Computed values

Compound; Symmetry; Case; Method; Remark; Result; measured
Si2ON2; Pbcn; (010) surface; r²SCAN; -; surface energy 2.27 J/m²; -
MgGa2Se2Br2; R-3m, no. 166; -; r2SCAN+rVV10; -; energy of formation -1.11 eV per atom; -
Cu2ZnO3; I-4m2, no. 119; -; r2SCAN+U; -; bulk modulus 157 GPa; -
Os3Al3Ge2; P4/mmm, no. 123; -; r²SCAN; the magnetic order is undecided; "largest atomic moment 0.64 μB; magnetisation 0.00 T; size of the spin polarisation at Fermi level 0.00 %; lead of parallel spins over the best other order -2.5 meV per magnetic atom"; -
Al2C; R-3m, no. 166; -; r2SCAN+D4; -; energy of formation 0.10 eV per atom; -
AlB2-type TiB2; -; -; PBEsol; -; "phonon-limited resistivity at 300 K along the best direction 5.92 μΩ cm; ratio of the highest to the lowest resistivity by direction 1.26; phonon-limited resistivity at 77 K by Ziman's formula 0.18 μΩ cm; rise of the phonon-limited resistivity with temperature at 300 K 0.558 % per K; Drude lifetime of the electrons at 300 K 58.3 fs; plasma energy in PBEsol 3.63 eV"; -
ordered Cd0.8Zn0.2Te; R3m, no. 160; -; r2SCAN+rVV10; -; volume 33.3 Å³ per atom; -
AgMg2AlS4(112); I-42m, no. 121; -; r²SCAN; -; surface energy 0.76 J/m²; -
YIn2O2; R-3m; -; r²SCAN; -; net moment 0.00 μB per atom; -
KCr3S3; P6_3/m, no. 176; -; r²SCAN; -; bulk modulus 27 GPa; -
rock-salt LaTe; Fm-3m; -; r²SCAN; -; "density 6.46 g/cm³; energy above competing phases -105 meV/atom; cohesive energy 4.94 eV/atom; states at Fermi level 0.71 per eV per atom"; density 6.68 g/cm³ (cubic, theoretical density)
TiGe7O16; P2/m, no. 10; -; r²SCAN; -; energy of formation -2.00 eV per atom; -
Lu3ZrN4; P6_3/mmc, no. 194; -; r²SCAN; -; "root-mean-square Fermi velocity 1.33 10⁵ m/s; plasma frequency along a 0.47 eV; plasma frequency along b 0.47 eV; plasma frequency along c 0.38 eV"; -
NbSiO4; I4_1/amd, no. 141; -; Boltzmann equation in r2SCAN; without scattering by spins; "ratio of the lattice thermal conductivity in r2SCAN at 300 K in the best direction to that in the worst 1.6; lattice thermal conductivity in r2SCAN at 300 K in the worst direction 17.94 W/(m K); mean lattice thermal conductivity at 300 K by the Boltzmann equation in r2SCAN 21.27 W/(m K)"; -
MgTa9MoGa(02-21); P3c1, no. 158; -; r²SCAN; -; surface energy 2.42 J/m²; -
W2MoS6; P6_3/mcm, no. 193; -; r2SCAN+rVV10; -; bulk modulus 57 GPa; -
AcHO(101); Pnma, no. 62; -; r²SCAN; -; surface energy 0.79 J/m²; -
TaOBr3; P2_1/m, no. 11; -; r2SCAN+rVV10; -; "density 5.12 g/cm³; energy above competing phases 50 meV/atom; cohesive energy 4.73 eV/atom"; -
PbCdSiS4; P2_12_12_1, no. 19; -; r2SCAN+rVV10; -; "lattice thermal conductivity along a at 300 K by the Boltzmann equation in r2SCAN 0.47 W/(m K); lattice thermal conductivity along b at 300 K by the Boltzmann equation in r2SCAN 0.53 W/(m K); lattice thermal conductivity along c at 300 K by the Boltzmann equation in r2SCAN 0.55 W/(m K); free path beyond which half of the heat is carried at 300 K by the Boltzmann equation in r2SCAN 9.0 nm; mean lattice thermal conductivity with one isotope of each element at 300 K by the Boltzmann equation in r2SCAN 0.52 W/(m K); share of the heat-carrying phonons' scattering that is by four-phonon collisions at 300 K by the Boltzmann equation in r2SCAN 15.7 %"; -
Cs2Hg3SiTe6; C2/c, no. 15; -; r²SCAN; -; volume 40.3 Å³ per atom; -
Ru2AlGe(211); Fm-3m, no. 225; -; r²SCAN; -; work function 4.51 eV; -
SeS; P3_221, no. 154; -; r2SCAN+D4; -; bulk modulus 16 GPa; -
TiNb2(100); P2_1/m, no. 11; -; r2SCAN+rVV10; -; surface energy 2.50 J/m²; -
Ta5W2Mo2B2(101); Cmmm, no. 65; -; r²SCAN; -; work function 4.70 eV; -